Computed values

CsUF6 in R-3 / r²SCAN+U / average Bader charge of Cs 0.96 e / average Bader charge of U 3.15 e / average Bader charge of F -0.68 e
cubic dysprosium dihydride in No. 225 / DFT-r2SCAN / average Bader charge of Dy 1.64 e / average Bader charge of H -0.82 e
tetragonal AlPtRuHf in No. 119 / DFT-r2SCAN / average Bader charge of Hf 1.75 e / average Bader charge of Ru -1.38 e / average Bader charge of Pt -2.09 e / average Bader charge of Al 1.71 e
tetragonal Zn2Ca3Ba in No. 99 / DFT-r2SCAN / average Bader charge of Ba 0.76 e / average Bader charge of Ca 1.06 e / average Bader charge of Zn -1.97 e
monoclinic YTlRb2Cl6 in No. 14 / r²SCAN+rVV10 / average Bader charge of Rb 0.87 e / average Bader charge of Tl 0.75 e / average Bader charge of Y 2.18 e / average Bader charge of Cl -0.78 e
monoclinic Sn2Ba3Sb4 in No. 12 / r²SCAN+rVV10 / average Bader charge of Ba 1.29 e / average Bader charge of Sn 0.15 e / average Bader charge of Sb -1.05 e
rhombohedral CrAlSc2O6 in No. 146 / r²SCAN+U / average Bader charge of Sc 2.10 e / average Bader charge of Al 2.59 e / average Bader charge of Cr 1.86 e / average Bader charge of O -1.44 e
Pu2TcPt3Si4 in P-4m2 / DFT-r2SCAN / average Bader charge of Pu 1.54 e / average Bader charge of Tc -0.49 e / average Bader charge of Pt -1.91 e / average Bader charge of Si 0.79 e